1. Fe5SiB2 in I4/mcm, #140: r2SCAN meta-GGA (remark: without LO-TO splitting) ω_max(Γ) 627 1/cm
2. Na3In(PO4)2 in C2/m, #12: r2SCAN meta-GGA (remark: without LO-TO splitting) ω_max(Γ) 1170 1/cm
3. Na3VF6 in P21/c: r2SCAN+U (remark: without LO-TO splitting) ω_max(Γ) 545 1/cm
4. WMo2Se2S4 in P3m1, #156: r2SCAN+rVV10 (remark: without LO-TO splitting) ω_max(Γ) 466 1/cm
5. Sr5P4 in Cmce, #64: r2SCAN+rVV10 (remark: without LO-TO splitting) ω_max(Γ) 376 1/cm
6. Be2SeS in I-42d, #122: r2SCAN meta-GGA (remark: without LO-TO splitting) ω_max(Γ) 637 1/cm
7. TlErS2 in R-3m, #166: r2SCAN+rVV10 (remark: without LO-TO splitting) ω_max(Γ) 283 1/cm
8. K4P2O6·4H2O in Cc, #9: r2SCAN meta-GGA (remark: without LO-TO splitting) ω_max(Γ) 3430 1/cm
9. YZnAsO in P4/nmm: r2SCAN meta-GGA (remark: without LO-TO splitting) ω_max(Γ) 507 1/cm
10. Ba2Ru3O8 in C2/m, #12: r2SCAN meta-GGA (remark: without LO-TO splitting) ω_max(Γ) 617 1/cm
11. FeB-type MnB in Pnma: r2SCAN meta-GGA (remark: without LO-TO splitting) ω_max(Γ) 776 1/cm
12. ZnC2O4·4H2O in P3_121, #152: r2SCAN+rVV10 (remark: without LO-TO splitting) ω_max(Γ) 3684 1/cm
13. Sr2H3I in P-3m1: r2SCAN meta-GGA (remark: without LO-TO splitting) ω_max(Γ) 964 1/cm
14. NiSbF5 in P-1, #2: r2SCAN+U (remark: without LO-TO splitting) ω_max(Γ) 533 1/cm
15. NaBa3RuO6 in R-3c, #167: r2SCAN meta-GGA (remark: without LO-TO splitting) ω_max(Γ) 622 1/cm
16. Mg6SeS5 in C2/m, #12: r2SCAN meta-GGA (remark: without LO-TO splitting) ω_max(Γ) 362 1/cm